Simulation summary

cyclo-CH₂CH₂CH₂CH₂CH₂_ads at the Al/Rh-terminated RhAl(110) surface
functional: detailed balance with unit sticking on rev-vdW-DF2
remark: this method missed its lab check on binding energies
log10 of the desorption rate constant in s⁻¹ (200 °C): 10.2
log10 of the desorption rate constant in s⁻¹ (300 °C): 11.2
log10 of the desorption rate constant in s⁻¹ (400 °C): 11.9

bare Ru(0001) slab, reaction Ta(NMe2)5 → Ta(NMe2)4* + NMe2* (Ta(NMe2)5 = pentakis(dimethylamido)tantalum) at a full inhibitor layer of aniline (bound by aniline → C6H6N* + ½ H2; 1.9 per nm²), less one molecule per cell,, 1.57 nm² cell
functional: r²SCAN+rVV10
remark: not checked against measurements
reaction energy (from the separated reactants to the adsorbed products): -1.84 eV

free-standing (010) slab of nonpolar orthorhombic (Pbcn) Hf₀.₅Zr₀.₅O₂ with 8 cation layers, indexed on a 4.9 × 5.7 × 5.2 Å cell, Hf and Zr in alternate planes, bare
functional: r²SCAN+rVV10
remark: not checked against measurements
effective coordination number in cation layer 1 (counted from the face with the higher vacuum level): 4.7
effective coordination number in cation layer 2 (counted from the face with the higher vacuum level): 5.7
effective coordination number in cation layer 3 (counted from the face with the higher vacuum level): 5.8
effective coordination number in cation layer 4 (counted from the face with the higher vacuum level): 5.8
effective coordination number in cation layer 5 (counted from the face with the higher vacuum level): 5.8
effective coordination number in cation layer 6 (counted from the face with the higher vacuum level): 5.8

InGaZnO₄ in the amorphous phase, O atom (neighbours Ga at 1.84 Å (which has 5 O), Zn at 1.97 Å (4 O), In at 2.10 Å (4 O)), defect-free, quenched sample 6, 1 eV broadening, energy scale calibrated to ZnO's measured peak
functional: r²SCAN with a full core hole
remark: not checked against measurements; a learned potential made the glass
peak cross-section of the O K-edge absorption (1st of 3 peaks): 0.91 Mb
peak cross-section of the O K-edge absorption (2nd of 3 peaks): 0.79 Mb
peak cross-section of the O K-edge absorption (3rd of 3 peaks): 0.48 Mb

NiAl (space group Pm3̄m), S bound to the Ni vacancy
functional: RPBE on rescaled r²SCAN geometries
remark: not checked against measurements
log10 of the vacancies per host atom needed to trap half of the S (100 °C): -32.6
log10 of the vacancies per host atom needed to trap half of the S (400 °C): -18.1
log10 of the vacancies per host atom needed to trap half of the S (800 °C): -11.4

tetragonal (P42/nmc) Hf0.5Zr0.5O2 with Si on 6.25% of the cation sites, stress-free, one quasi-random Hf15Zr15Si2O64 cell
functional: HSE06
remark: not checked against measurements; the tetragonal cell is distorted, and is tetragonal only on average
calculated band gap (counting any defect levels): 5.87 eV

gaseous IrI3, name: iridium triiodide
functional: r²SCAN-D4//ωB97X-D3(BJ)
remark: not checked against measurements; a ground state's spin is unsure; probably a little low, as the bonds to iodine come out too short
vertical electron affinity: 2.64 eV
anion vertical detachment energy: 3.11 eV

polar orthorhombic (Pca21) ZrO2 with Cd on 6.25% of the cation sites and compensating vacancies on 3.12% of the O sites, stress-free, one quasi-random Zr30Cd2O62 cell
functional: r²SCAN+rVV10
density: 6.010 g/cm³
effective polar phonon frequency: 301 cm-1

vacancy-compensated Al-doped ZrO₂ (monoclinic, P21/c) with 12.5% Al on cation sites and 3.12% vacancies on O sites, stress-free, one quasi-random Zr28Al4O62 cell
functional: r2SCAN
remark: not checked against measurements; the polar phase is strongly distorted
energy relative to the polar Pca21 phase: -23.7 meV per formula unit

4H-SiC (space group P63mc), vacancy of C next to interstitial H, 4H polytype, charge +1, on the C site with 4 Si at 1.89 Å, atom: C with 4 Si at 1.88 to 1.91 Å, 3.0 Å from the defect
functional: PBEsol ΔSCF on r²SCAN geometries
remark: such values missed their lab check
core-level C 1s binding-energy shift (relative to the same site in the perfect crystal): 0.65 eV
core-level C 1s binding-energy shift (relative to the mean over C's sites in the perfect crystal): 0.63 eV

S at the Σ17 (410)[001] symmetric tilt grain boundary in fcc Cu, substituting for Cu, 1.26 solute atoms per nm²
functional: LAK + Landauer transport
remark: the same calculation in r2SCAN missed its lab check on pure metals' clean boundaries; may not be converged
specific resistance added to the clean boundary's: 0.16 fΩ m²
specific resistance: 0.294 fΩ m²
mean electron reflection probability: 25.0 %
Landauer conductance per area: 0.8500 ×10¹⁵ S/m²

fluorinated rutile TiO₂(110) surface with 5.2 terminal and 5.2 bridging F atoms per nm², etch step *TiF + *O + HF(g) + HF(g) → *TiF-F + *O-H + HF(g) (HF splitting its H-F bond over TiF and O, with a second HF as the proton's relay), 1.15 nm² cell
functional: ωB97M-V//r²SCAN+rVV10
remark: not checked against measurements; a better way to the gas may need less; sensitive to the slab's thickness; the surface is metastable, as it has a lower form
desorption energy of the gaseous product: 0.35 eV

the Σ83 (119)[1-10] symmetric tilt grain boundary in rock-salt TiN
functional: r²SCAN + Landauer transport
remark: this method missed its lab check on pure metals' clean boundaries; may not be converged
specific resistance: 1.71 fΩ m²
mean electron reflection probability: 66.3 %
Landauer conductance per area: 0.3872 ×10¹⁵ S/m²

CH₃C(O)CHCCH₂ dissociation into CH₃CO and CH₂CCH on the Si-terminated (011) surface of IrSi (lattice axes b < a < c)
functional: rev-vdW-DF2
remark: not checked against measurements
reaction energy (each species adsorbed separately): 0.27 eV

SiO2 on Si(110), Si atom (bonded to 4 O at 1.59 to 1.62 Å; 3.4 Å from the defect's centre; 2.4 Å into the amorphous SiO2 from the interface) at interstitial H (charge -1; 0.1 Å into the Si from the interface) in a stack
functional: HSE06 ΔSCF
remark: atoms' shifts narrowly missed their lab check; one small model of the interface; the frozen core made Si's shifts 12% too large in test molecules
core-level Si 2p binding-energy shift (relative to the same atom without the defect): -0.86 eV

interstitial O₂ in amorphous In-Zn-O (In:Zn = 2:1), at a site beside a void where it rests at charge 0 as a triplet O2 molecule, with O bonded to no metal, and O bonded to no metal
functional: DD-PBE0
remark: a learned potential made the glass; not checked against measurements, and a related check on crystals missed; one site in one model
transition level below conduction band (0/-2): 0.93 eV
transition level below conduction band (0/-1): 1.05 eV
transition level below conduction band (-1/-2): 0.82 eV

SiO2 on 4H-SiC(11-20), O atom (bonded to 1 C at 1.13 Å; bonded to the added C; 1.8 Å into the amorphous SiO2 from the interface) at interstitial C (charge +2; 0.7 Å into the amorphous SiO2 from the interface) in a stack
functional: HSE06
remark: one small model of the interface; atoms move off their sites
intrinsic-atomic-orbital (IAO) charge of O (ground state): -0.15 e

e + BH₂(OH) → OH + BH₂+ + 2e (dissociative ionization, gas phase)
functional: CCSD(T)//ωB97X-D3(BJ)
remark: not checked against measurements
thermochemical threshold energy at 0 K: 14.69 eV

gas-phase dissociative ionization e⁻ + Ga(SMe)3 → Ga(SMe)2 + SMe⁺ + 2 e⁻
functional: ωB97M-V//ωB97X-D3(BJ)
remark: not checked against measurements
thermochemical threshold energy at 0 K: 12.53 eV

the aqueous equilibrium [Ni(C3H2O4)(H2O)4] ⇌ [Ni(C3H2O4)(OH)(H2O)3]⁻ + H⁺, ligand, in any protonation state: malonate
functional: ωB97M-V/SMD//B3LYP-D4 with no outer waters and a literature proton hydration energy
remark: this method missed its lab check; the method's mean absolute error on like measurements is 4.1 log units
pKa at 25 °C: 13.0
standard Gibbs energy of reaction at 25 °C: 73.9 kJ/mol

2H-WS2 (space group P63/mmc), Pd on W's site
functional: G0W0 from r²SCAN + r²SCAN+rVV10 relaxation energies
remark: less sure for a partly filled d or f shell; a charge may not be stable; a doubtful quasiparticle; not converged with the cell's size; not checked against measurements
transition level above valence band (+1/0): 0.05 eV
transition level above valence band (-1/-2): 1.54 eV

gas-phase reaction CH3CH(CH3)NC(CH3)NC(CH3)CH3 → CH3C(CH3)NC(CH3)NH + CH3CHCH2
functional: optB88-vdW//PBE0-D3(BJ)
remark: not checked against measurements
reaction enthalpy at 298 K: 79.8 kJ/mol

gaseous ZrCl(OH), name: chloro(hydroxo)zirconium
functional: ωB97M-V//ωB97X-D3(BJ)
remark: the singlet is spin-contaminated, so the true gap may differ much; a ground state's spin is unsure
electronic energy of the singlet relative to the triplet: 0.04 eV

reaction H2* → 2 H* on Si-terminated CoSi2(111) precovered with 13.5 Si per nm², 1.12 nm² cell
functional: r²SCAN+rVV10//rev-vdW-DF2
remark: the same calculation in rev-vdW-DF2 missed its lab check on clean surfaces' barriers; the saddle has no imaginary mode on a rigid slab
activation barrier from the adsorbed reactant: 0.58 eV
reverse activation barrier from the separately adsorbed products: 1.55 eV
energy of the transition state relative to the gas-phase reactant: 0.51 eV

gas-phase reaction Al(OtBu)3 → Al(OH)(OtBu)2 + Me2C=CH2
functional: PBE0-D3(BJ)
remark: not checked against measurements
activation enthalpy at 298 K (one step): 242.6 kJ/mol
activation entropy at 298 K and 1 bar (one step): 18 J/(mol K)

gaseous ZrCl2(OMe), name: dichloro(methoxo)zirconium
functional: ωB97M-V//ωB97X-D3(BJ)
change in the cation's energy on relaxing from the neutral's geometry: -0.24 eV
change in the anion's energy on relaxing from the neutral's geometry: -0.07 eV

dual cation-doped m-Hf₀.₅Zr₀.₅O₂ (P21/c) with Ga on 3.12% and Sc on 3.12% of cation sites and charge-compensating vacancies on 1.56% of O sites, stress-free, one quasi-random Hf15Zr15GaScO63 cell
functional: r²SCAN+rVV10
monoclinic angle: 99.4 degrees
volume per cation site: 34.50 Å³

gaseous BF3(NCMe), name: (acetonitrile)trifluoroboron
functional: B2GP-PLYP-D3(BJ)//ωB97X-D3(BJ)
remark: not checked against measurements
adiabatic ionization energy (the cation is in loosely held pieces): 12.13 eV
adiabatic electron affinity: 0.61 eV
anion vertical detachment energy: 2.38 eV

m-phase HfO₂(001) contacted on both sides by TaN(001), model's 2 Ta atoms bonded to four N and one O in the electrode in a stack
functional: PBEsol on r²SCAN geometries
remark: atoms' shifts narrowly missed their lab check; one small model of the interface; the stack has a lower, rebuilt form
mean initial-state Ta 4f binding-energy shift (relative to the mean line inside the electrode): 0.03 eV
lowest initial-state Ta 4f binding-energy shift (relative to the mean line inside the electrode): -0.24 eV
highest initial-state Ta 4f binding-energy shift (relative to the mean line inside the electrode): 0.31 eV

TaN (space group P6̄m2), vacancies created by randomly removing Ta atoms, 11.8 per 100 lattice sites, or 24% of the Ta sites, atoms at rest, averaged over directions
functional: r²SCAN + Kubo-Greenwood on PBEsol geometries
remark: not checked against measurements; unreliable and perhaps mostly an artifact, as the method gives even the perfect crystal a sizable resistivity; the host has few or slow carriers, so it may be off severalfold; a cell changed shape, which a film might not allow
residual resistivity: 572 μΩ cm
residual resistivity per defect concentration: 49 μΩ cm per % of sites

gaseous MoCl3(NCMe)2⁻, in loosely held pieces, anion of: bis(acetonitrile)trichloromolybdenum
functional: ωB97M-V//ωB97X-D3(BJ)
ground-state spin multiplicity: 5

La(SH)₂⁺ formation via neutral loss of SH from La(SH)₃⁺ in the gas phase
functional: ωB97M-V//ωB97X-D3(BJ)
remark: not checked against measurements
dissociation energy at 0 K: 1.29 eV